Computed values

Compound  Case  Theory  Remark  Result
unsupported (110) nanosheet comprising 8 cationic layers of m-ZrO2 (P21/c)  -3% equibiaxial strain, adsorbate-free  r²SCAN on r²SCAN+rVV10 geometries  not checked against measurements  surface energy σ (mean of both faces, relative to the equally strained crystal) 1.66 J m⁻²; energy difference ΔE relative to the undeformed monoclinic (P21/c) bulk crystal 549.3 meV per cation; energy of the corresponding bulk at the same strain with respect to unstrained monoclinic (P21/c) bulk 80.1 meV per cation; magnitude of the vacuum-level offset between the two faces 0.00 eV
gaseous Ta(NMe2)  -  ωB97M-V//PBE0-D3(BJ)  -  energy of the quintet relative to the triplet 49.2 kJ/mol; broken-symmetry singlet–triplet energy difference, E(BS singlet) − E(triplet) 31.6 kJ mol⁻¹
a 4-layer stack of BN in Ab Bc Ca Bc stacking  sites lettered from the bottom, anions in capitals  rev-vdW-DF2 with spin-orbit coupling  not checked against measurements  mean on-site electrostatic potential of layer 2 with respect to that of layer 1 (layers labeled from the bottom) 162.6 mV; mean on-site electrostatic potential of layer 3 with respect to that of layer 2 (layers labeled from the bottom) 135.3 mV; mean on-site electrostatic potential of layer 4 with respect to that of layer 3 (layers labeled from the bottom) -156.6 mV
monoclinic HfO2  substitutional Si impurity at the Hf site, isotropic average, 1×10²⁰ cm⁻³ neutral defects, Si displaced from the lattice site after relaxation  HSE06 (partly with r²SCAN force constants) + T-matrix and Boltzmann transport  the same calculation in r2SCAN missed its lab check; the host's anharmonic force constants fit less well than usual  κ_ph at 300 K for a 20 nm phonon-boundary scattering length 4.34 W m-1 K-1; κ_ph at 300 K for a 100 nm phonon-boundary scattering length 6.23 W m-1 K-1; κ_ph at 300 K for a 1000 nm phonon-boundary scattering length 8.49 W m-1 K-1